Calculated properties

La2Y68Hf3Mo11O144 [P-1] | r2SCAN | density 5.50 g/cm³ | energy above competing phases 7 meV/atom
MgNbIrZn [F-43m] | r2SCAN | density 10.17 g/cm³ | energy above competing phases 67 meV/atom | cohesive energy 4.57 eV/atom
LiMgInS3 [Imm2] | r2SCAN+rVV10 | density 3.69 g/cm³ | energy above competing phases 38 meV/atom | cohesive energy 3.83 eV/atom
Ni3Ge3V2O12 [C2/m] | r2SCAN+U | density 5.50 g/cm³ | energy above competing phases 23 meV/atom
Sr2ThIr8PbGe6Si2 [P4/mmm] | PBEsol | density 12.16 g/cm³ | energy above competing phases 66 meV/atom | states at Fermi level 0.36 per eV per atom
Nd2Ti3O9 [Cm] | r2SCAN | density 5.57 g/cm³ | energy above competing phases 33 meV/atom
SrPdSn2O6 [Cmmm] | r2SCAN+rVV10 | density 6.75 g/cm³ | energy above competing phases 43 meV/atom | cohesive energy 5.00 eV/atom
Ba2GeO4 [Pnma] | r2SCAN | density 5.76 g/cm³ | energy above competing phases -62 meV/atom | cohesive energy 5.48 eV/atom [lab value: density 5.71 g/cm³ (orthorhombic)]
RbCa23Zr3TaO32 [Fmm2] | r2SCAN0 | density 3.76 g/cm³ | energy above competing phases 33 meV/atom
Y10Pt5Bi [P4/nbm] | r2SCAN | density 8.53 g/cm³ | energy above competing phases 28 meV/atom | cohesive energy 5.52 eV/atom | states at Fermi level 0.88 per eV per atom
BaCu16Hg7Ge8S32 [P-42m] | r2SCANh | density 5.36 g/cm³ | energy above competing phases 19 meV/atom
FeNi2Cu [P4/mmm] | r2SCAN | density 8.83 g/cm³ | energy above competing phases 74 meV/atom | cohesive energy 4.48 eV/atom | states at Fermi level 0.58 per eV per atom
Mn2CoAs3 [R-3m] | r2SCAN | density 6.68 g/cm³ | energy above competing phases 28 meV/atom | cohesive energy 3.65 eV/atom | states at Fermi level 0.29 per eV per atom
CuSc3SiS7 [R-3] | r2SCAN | density 3.01 g/cm³ | energy above competing phases 96 meV/atom | cohesive energy 4.94 eV/atom
spinel MgSc2Se4 | r2SCAN | density 4.09 g/cm³ | energy above competing phases -6 meV/atom | cohesive energy 4.67 eV/atom
K2La2Se3 [R-3m] | rev-vdW-DF2 | density 3.97 g/cm³ | energy above competing phases 31 meV/atom | states at Fermi level 0.41 per eV per atom
LiAuF6 [R-3] | r2SCAN+rVV10 | density 5.69 g/cm³ | energy above competing phases -128 meV/atom | cohesive energy 3.01 eV/atom
Cs4Li4Cu2Ga2Se5S3 [C2] | r2SCAN | density 4.35 g/cm³ | energy above competing phases 29 meV/atom
Sc2Hf2ZrN5 [I4/mmm] | r2SCAN | density 8.73 g/cm³ | energy above competing phases 28 meV/atom | cohesive energy 7.10 eV/atom | states at Fermi level 0.23 per eV per atom
CaHfO3 [Im-3] | r2SCAN | density 6.83 g/cm³ | energy above competing phases 47 meV/atom | cohesive energy 7.00 eV/atom
HgCdP4 [F222] | r2SCAN+rVV10 | density 5.48 g/cm³ | energy above competing phases 42 meV/atom | cohesive energy 2.78 eV/atom
Ca3Ta4O12F2 [R-3m] | r2SCAN | density 6.30 g/cm³ | energy above competing phases 21 meV/atom | cohesive energy 6.93 eV/atom
SrNdGaO4 [Pna21] | r2SCAN | density 6.59 g/cm³ | energy above competing phases 14 meV/atom
Al2Te3 [Cc] | r2SCAN | density 4.43 g/cm³ | energy above competing phases 15 meV/atom | cohesive energy 3.34 eV/atom [lab value: Al2Te3 (defect wurtzite): density 4.5 g/cm³; Al2Te3 (phase not stated): cohesive energy 3.36 eV per atom (heats of formation)]
KLiSc2Te4 [Cmcm] | r2SCAN+rVV10 | density 4.67 g/cm³ | energy above competing phases 71 meV/atom | cohesive energy 3.99 eV/atom
NdPaO4 [P4/mmm] | r2SCAN | density 8.91 g/cm³
Na2Ca(O2)2 [I-42d] | r2SCAN | density 2.65 g/cm³ | energy above competing phases 8 meV/atom | cohesive energy 3.85 eV/atom
P2S7 [P-1] | r2SCAN+D4 | density 2.19 g/cm³ | energy above competing phases -8 meV/atom
Zn2(NH3)Se2 [Pmn21] | r2SCAN+rVV10 | density 4.16 g/cm³ | energy above competing phases -16 meV/atom | cohesive energy 3.18 eV/atom
Ru2B [P63/mmc] | r2SCAN | density 10.45 g/cm³ | energy above competing phases 60 meV/atom | cohesive energy 6.44 eV/atom | states at Fermi level 0.46 per eV per atom
TaNbC [P3m1] | PBEsol | density 11.54 g/cm³ | energy above competing phases 6 meV/atom | states at Fermi level 0.25 per eV per atom
Ti3Cu16O [P-3] | r2SCAN | density 8.21 g/cm³ | energy above competing phases 63 meV/atom | cohesive energy 4.22 eV/atom | states at Fermi level 0.39 per eV per atom